Computed values

Task: estimate the r2SCAN meta-GGA result for Tl₄CaF₆ (space group R-3c).
Answer: total magnetic moment per atom 0.00 μB/atom

Q: What does r2SCAN meta-GGA give for ordered Hg₀.₅Cd₀.₅TiO₃ (space group Pmn2₁)?
A: The total magnetic moment per atom is 0.00 μB/atom.

Q: What does r2SCAN meta-GGA give for NaLi₂TaSe₄ (space group I-42m)?
A: The total magnetic moment per atom is 0.00 μB/atom.

Q: What does r2SCAN meta-GGA give for HfNbB4 (space group Immm)?
A: The total magnetic moment per atom is 0.00 μB/atom.

Task: estimate the r2SCAN meta-GGA result for Rh₃Bi₂Se₂ (space group C2/m).
Answer: total magnetic moment per atom 0.00 μB/atom

Q: What does r2SCAN+rVV10 give for GaB₂F₇ (space group C2)?
A: The total magnetic moment per atom is 0.00 μB/atom.

Task: estimate the GGA-PBE result for TaB₂Se₄ (space group P3m1).
Answer: total magnetic moment per atom 0.00 μB/atom

Task: estimate the r2SCAN+rVV10 result for AgO (silver(II) oxide) (space group C2/c).
Answer: total magnetic moment per atom 0.00 μB/atom